Calculated properties

According to DFT (r2SCAN), CuTaO₃ (space group C2/m) has an optical permittivity ε_opt of 4.90, an ionic dielectric constant ε_ion of 7.91, a n of 2.21, a n_max − n_min of 0.215, a sub-bandgap reflectance of 0.143 and a clamped-ion polarisability of 9.27 Å³ per formula unit.
According to DFT (r2SCAN), ordered Ba₀.₅Sr₀.₅Si₂ (space group Pnma) has a Si a-axis RMS displacement at 298 K of 0.127 Å, a √⟨u_b²⟩ of Si at 298 K of 0.124 Å and an rms thermal displacement of Si atoms parallel to c at 298 K of 0.124 Å.
According to r2SCAN+rVV10, Ba₂ZrTe₂S₂ (space group I4/mmm) (remark: may be too low, without LO-TO splitting) has a highest lattice vibrational frequency of 425 cm⁻¹.
According to r2SCAN and HSE06, CaIrSiO6 (space group P-31c) has a wavenumber of the most intense infrared band of 542 cm⁻¹, an integrated IR intensity (strongest peak) of 5375 km/mol, a total infrared intensity of 9033 km/mol and a largest ω_LO among the polar modes of 765 cm⁻¹.
According to HSE06 + spin-orbit coupling, p-type carriers in BeO (space group F4̄3m) has a peak τ-scaled power factor σS²/τ at 300 K of 29 ×10¹⁰ W/(m K² s), a peak τ-scaled power factor σS²/τ at 600 K of 71 ×10¹⁰ W/(m K² s) and a peak τ-scaled power factor σS²/τ at 900 K of 110 ×10¹⁰ W/(m K² s).
At the DFT (r2SCAN) level, BiZnInS₄ (space group Imma) shows a largest ω_LO among the polar modes of 329 cm⁻¹.
At the r2SCAN+rVV10 level, BaAu₂SiS₄ (space group I222) (at 600 K) shows a phonon thermal conductivity of 0.79 W/(m K), a lattice thermal conductivity κ_pure of isotopically pure material of 0.80 W/(m K), a phonon thermal conductivity for a grain size of 100 nm of 0.69 W/(m K), a phonon thermal diffusivity of 0.48 mm²/s, a volumetric heat capacity at constant volume of 1.67 MJ/(m³ K) and an anharmonic phonon line width in % of frequency (heat-capacity-weighted average) of 6.7.
At the DFT (r2SCAN) level, aluminium cyclohexaphosphate (AlP₃O₉) shows a highest lattice vibrational frequency of 1381 cm⁻¹, a highest zone-centre LO frequency of 1366 cm⁻¹, a first moment of the normalized phonon density of states of 571 cm⁻¹, a Debye temperature from the mean phonon frequency of 1095 K, a maximum phonon gap width Δω_max of 79 cm⁻¹ and a zero-point energy of 106.1 meV per atom.